First-principles data

formula; system; method; remark; thermodynamic threshold energy at 0 K [eV]
the gas-phase dissociative ionization e⁻ + Ga(OiPr)2 → Ga(OiPr)⁺ + OiPr + 2 e⁻; -; ωB97M-V//ωB97X-D3(BJ); not checked against measurements; 10.35
gas-phase dissociative ionization e⁻ + AsH2Me → AsHMe⁺ + H + 2 e⁻; -; CCSD(T)//ωB97X-D3(BJ); not checked against measurements; 11.59
gas-phase dissociative ionization e⁻ + Zr(allyl)Cl3 → Zr(allyl)Cl2⁺ + Cl + 2 e⁻; -; B2GP-PLYP-D3(BJ)//ωB97X-D3(BJ); not checked against measurements; 11.35
dissociative electron ionisation of an isolated CaI2 molecule giving neutral CaI, I⁺ and 2 outgoing electrons; -; ωB97M-V//ωB97X-D3(BJ); not checked against measurements; 14.01
gas-phase dissociative electron attachment e⁻ + BCl2(NMe3) → BCl2⁻ + NMe3; -; CCSD(T)//ωB97X-D3(BJ); not checked against measurements; 0.09
dissociative (e,2e) reaction of gas-phase GeCl leading to Cl⁺ and atomic Ge; -; PBE0-D3(BJ)//ωB97X-D3(BJ); "not checked against measurements; an atom's spin-orbit lowering may be too small"; 17.07
gas-phase dissociative electron attachment e⁻ + GeMe2(NH2)2 → GeMe(NH2)2⁻ + CH3; -; CCSD(T)//ωB97X-D3(BJ); not checked against measurements; 1.96
gas-phase dissociative electron attachment e⁻ + Sc(vinyl)Cl2 → Sc(vinyl)Cl + Cl⁻; -; r2SCAN-D4//ωB97X-D3(BJ); not checked against measurements; 1.77
gas-phase ion-pair formation e⁻ + CoCp(CO)(PH3) → CoCp(PH3)⁻ + CO⁺ + e⁻; -; PBE0-D3(BJ)//ωB97X-D3(BJ); "not checked against measurements; the double hybrid and the other functionals disagree"; 15.29
gas-phase dissociative electron attachment e⁻ + ZnMe → Zn + CH3⁻; -; PBE0-D3(BJ)//ωB97X-D3(BJ); not checked against measurements; 0.77
gas-phase dissociative ionization e⁻ + SiCl2(OSiMe3) → SiCl(OSiMe3)⁺ + Cl + 2 e⁻; -; ωB97M-V//ωB97X-D3(BJ); not checked against measurements; 11.40
dissociative attachment process e + SbO2F → O⁻ + SbOF in the gas phase; -; CCSD(T)//ωB97X-D3(BJ); not checked against measurements; 0.79
gas-phase DI channel e⁻ + CoCl2(PH3) → 2e⁻ + CoCl(PH3)⁺ + Cl; -; CCSD(T)//ωB97X-D3(BJ); not checked against measurements; 11.10
gas-phase dissociative ionization e⁻ + Te(SiMe3)F → Te(SiMe3)⁺ + F + 2 e⁻; -; B2GP-PLYP-D3(BJ)//ωB97X-D3(BJ); not checked against measurements; 11.24
dissociative electron ionisation of an isolated NbF2Cl2 molecule giving neutral NbFCl2, F⁺ and 2 outgoing electrons; -; CCSD(T)//ωB97X-D3(BJ); not checked against measurements; 22.88
gas-phase dissociative electron attachment e⁻ + ZnHEt → ZnEt + H⁻; -; B2GP-PLYP-D3(BJ)//ωB97X-D3(BJ); not checked against measurements; 2.70
dissociative attachment process e + HNCO → H⁻ + NCO in the gas phase; parent molecule: isocyanic acid; CCSD(T)//ωB97X-D3(BJ); not checked against measurements; 4.00
gas-phase dissociative ionization e⁻ + SiF2(NMe2) → SiF(NMe2) + F⁺ + 2 e⁻; -; ωB97M-V//ωB97X-D3(BJ); not checked against measurements; 21.74
Br atom elimination from VOBr3 upon gas-phase electron capture to leave the VOBr2⁻ anion; -; B2GP-PLYP-D3(BJ)//ωB97X-D3(BJ); not checked against measurements; 0.70
gas-phase ion-pair formation e⁻ + 1-C4F8 → C2F5⁺ + C2F3⁻ + e⁻; parent molecule: octafluoro-1-butene; B2GP-PLYP-D3(BJ)//ωB97X-D3(BJ); not checked against measurements; 11.47
the gas-phase dissociative electron attachment e⁻ + FeOBr2 → FeOBr + Br⁻; -; CCSD(T)//ωB97X-D3(BJ); "not checked against measurements; some of this molecule's thresholds have a large triples correction"; -1.53
gas-phase dissociative electron attachment e⁻ + SiCl2(OMe) → SiCl2⁻ + OCH3; -; B2GP-PLYP-D3(BJ)//ωB97X-D3(BJ); not checked against measurements; 1.93
the gas-phase dissociative ionization e⁻ + Ir(allyl) → Ir + allyl⁺ + 2 e⁻; -; r2SCAN-D4//ωB97X-D3(BJ); "not checked against measurements; includes a large, rough spin-orbit shift"; 11.38
gas-phase DI channel e⁻ + SnCl3Br → 2e⁻ + SnCl3⁺ + Br; -; B2GP-PLYP-D3(BJ)//ωB97X-D3(BJ); not checked against measurements; 11.68